- rock-salt lead selenide, (001)-oriented surface, t_film = 18.5 Å: HSE06 ionization potential 4.68 eV
- ordered Ge₀.₅Si₀.₅O₂ (#113), (100)-oriented surface, t_film = 8.6 Å: r²SCAN ionization potential 8.89 eV
- TaVO₅ (#31), (100)-oriented surface, t_film = 3.8 Å: PBE ionization potential 6.95 eV
- Pb5S4Se (Immm), (010) surface, 8.9 Å film: revTPSS ionization potential 4.37 eV
- zinc-blende CdSe (F-43m), (110) surface, 6.6 Å film: PBEsol ionization potential 5.62 eV [experimental value: CdSe (phase not stated): ionisation energy 6.62 eV (single crystal, (110) face, 1x1 surface)]
- MoPtS₃Se (#6), 2D slab, 3 monolayers: rVV10 (remark: doubtful) ionization potential 5.56 eV
- demicheleite-(I) (bismuth sulfoiodide) (#62), (010)-oriented surface, t_film = 8.3 Å: PBEsol ionization potential 6.03 eV [experimental value: BiSI (Pnma): ionisation energy 6.1 eV (approximate, BiOI contamination on sample surface)]
- lead selenite (#11), 2D slab, 3 monolayers: PBE+rVV10L ionization potential 5.84 eV
- ZrSSe (P3m1), sheet, 1 layer: LDA (remark: doubtful) ionization potential 6.01 eV
- CuPt-type In₀.₅Al₀.₅P, (112̄0)-oriented surface, t_film = 6.1 Å: PBE ionization potential 5.45 eV
- PdSeO3, neutral Se vacancy in a sheet, 20-atom cell: HSE06 (remark: doubtful) ionization potential 6.87 eV
- monoclinic aluminum niobate, (100)-oriented surface, t_film = 11.6 Å: r²SCAN ionization potential 8.05 eV